Simulation summary

1. 3R-MoSSe, two-dimensional crystal, 5L: PBE+D3(BJ) energy of cleavage 0.65 J/m2
2. In2TeSe (R3m), sheet, 1 layer: MACE-MPA-0+D3(BJ) (machine-learned potential) energy of cleavage 0.31 J/m2
3. 1T-TiSe2 (P-3m1), two-dimensional crystal, 2L: PBE+D3(BJ) energy of cleavage 0.60 J/m2
4. In4Te2SeS (Pm), two-dimensional crystal, thickness 1 layer: DFT-LDA energy of cleavage 0.20 J/m2
5. SrBiS2F (P4/nmm), two-dimensional crystal, thickness 1 layer: MACE-MPA-0+D3(BJ) (machine-learned potential) energy of cleavage 0.80 J/m2
6. r-BN, two-dimensional crystal, thickness 1 layer: rev-vdW-DF2 energy of cleavage 0.34 J/m2
7. Fe2PAsSe6 (Cm), sheet, 2 layers: rev-vdW-DF2 (remark: doubtful) energy of cleavage 0.37 J/m2
8. FeC2N2S2 (C2/m), two-dimensional crystal, 2L: rev-vdW-DF2 energy of cleavage 0.25 J/m2
9. In3GaSe4 (Pm), two-dimensional crystal, 2L: MACE-MPA-0+D3(BJ) (machine-learned potential) energy of cleavage 0.27 J/m2
10. NiClBr (R3m), two-dimensional crystal, thickness 1 layer: DFT-LDA energy of cleavage 0.15 J/m2
11. GeC (P-6m2), two-dimensional crystal, thickness 1 layer: rev-vdW-DF2 energy of cleavage 0.33 J/m2
12. InTe (R3m), two-dimensional crystal, 2L: RPBE+D3 energy of cleavage 0.24 J/m2
13. 1T-TaS2 (P-3m1), sheet, 4 layers: PBE+D3(BJ) energy of cleavage 0.63 J/m2
14. α-SnSe (Pnma), two-dimensional crystal, 3L: optB88-vdW (remark: doubtful) energy of cleavage 0.45 J/m2
15. Cu2WS2Se2 (Cmm2), sheet, 1 layer: PBE+D3(BJ) energy of cleavage 0.39 J/m2
16. InTeI (P21/c), two-dimensional crystal, thickness 1 layer: r2SCAN+D3(BJ) energy of cleavage 0.21 J/m2
17. Sb2Se2Te (R-3m), sheet, 1 layer: PBE+D3 energy of cleavage 0.35 J/m2
18. HfZrSe4 (C2/m), two-dimensional crystal, thickness 1 layer: PET-MAD-S 1.6+D3(BJ) (machine-learned potential) energy of cleavage 0.34 J/m2
19. rhombohedral graphite (C) (R-3m), sheet, 2 layers: DFT-LDA energy of cleavage 0.14 J/m2
20. BiTeCl (P63mc), two-dimensional crystal, thickness 1 layer: PBE+D3 energy of cleavage 0.27 J/m2
21. AlCl3 (C2/m), two-dimensional crystal, thickness 1 layer: DFT-LDA energy of cleavage 0.21 J/m2
22. In5GaSe6 (Cm), two-dimensional crystal, 2L: rVV10 energy of cleavage 0.33 J/m2
23. 1T-HfSe2, two-dimensional crystal, 3L: DFT-LDA energy of cleavage 0.25 J/m2
24. MoSeTe (P63mc), two-dimensional crystal, 3L: r2SCAN+rVV10 energy of cleavage 0.44 J/m2